| formula | symmetry | system | theory | remark | result |
|---|---|---|---|---|---|
| polar orthorhombic hafnium oxide | Pca2_1 | H_i–La_Hf complex, charge +1, spin 1/2, about C1 symmetry, nucleus: La with 8 O at 2.25 to 2.91 Å and 1 H at 2.87 Å, part of the defect, 2.3 Å from the atom with the most spin | PBEsol on HSE06 geometries | a lower, rearranged state exists; the electron may be partly the host's own | local spin population from Voronoi analysis 0.037 electrons |
| aqueous complexation reaction [CeF(H2O)7]³⁺ + F⁻ = [CeF2(H2O)6]²⁺ + H2O | - | - | PBE0-D3(BJ)/SMD//B3LYP-D4 with 12 explicit outer waters | the same calculation in ωB97M-V/SMD missed its lab check; the method's mean absolute error on like measurements is 3.3 log units | decadic logarithm of the complexation constant at 25 °C 8.4 |
| corundum (alumina) | - | H_i–Hf_Al complex, total magnetic moment 1 μB for q = +1 and 0 μB for q = 0 | r²SCAN | one charge is never the lowest (negative U); such values missed their lab check | relaxation energy in charge state +1, from the equilibrium geometry of charge state 0 1.60 eV; HR factor, q = +1, starting at the q = 0 geometry 29; effective phonon frequency ħΩ for charge state +1 in the +1/0 configuration coordinate diagram 48 meV; relaxation energy in charge state 0, from the equilibrium geometry of charge state +1 1.71 eV; HR factor, q = 0, starting at the q = +1 geometry 30; effective phonon frequency ħΩ for charge state 0 in the +1/0 configuration coordinate diagram 50 meV |
| gaseous SbF | - | name: antimony monofluoride | binary-encounter-Bethe (BEB) theory on G0W0 levels//ωB97X-D3(BJ) | not checked against measurements | ⟨σ_ion v⟩ for Maxwellian electrons at kT_e = 2 eV 3.5e-16 m³/s; ⟨σ_ion v⟩ for Maxwellian electrons at kT_e = 3 eV 2.1e-15 m³/s; ⟨σ_ion v⟩ for Maxwellian electrons at kT_e = 5 eV 1.1e-14 m³/s; ⟨σ_ion v⟩ for Maxwellian electrons at kT_e = 10 eV 4.7e-14 m³/s |